{"compound": "MnBrCl2", "space_group": "C2/m", "method": "r2SCAN+U+rVV10 shifted to the HSE06 gap", "refractive index n at 40° from [100] (λ = 589 nm)": 2.01, "589 nm refractive index for polarization 47° off the c-axis": 2.75, "refractive index nb at 589 nm": 3.08}
{"compound": "Y6MnS8", "space_group": "Fm-3m", "method": "r²SCAN", "bulk modulus B0 [GPa]": 87}